Q: What does r2SCAN give for an In atom (neighbours O at 2.10, 2.10, 2.16, 2.17, 2.21 and 2.45 Å; nearest metal Ga at 3.06 Å; 5.3 Å from the defect) at an O vacancy holding one H (charge 0; as H on metal; the missing O was bonded to 2 In, 1 Ga and 1 Zn; nearest metals In at 1.9 Å, In at 2.1 Å, Zn at 2.2 Å, Ga at 3.3 Å and Ga at 3.4 Å) in amorphous InGaZnO4 (remark: a learned potential made the glass; it may ionize in a larger cell; this form is never the stable one in HSE06)?
A: The s contribution to the local spin moment in the PAW sphere is 0.004 electrons, the p-orbital spin population in the atom's PAW sphere is 0.001 electrons and the d-projected spin population within the atomic PAW sphere is 0.001 electrons.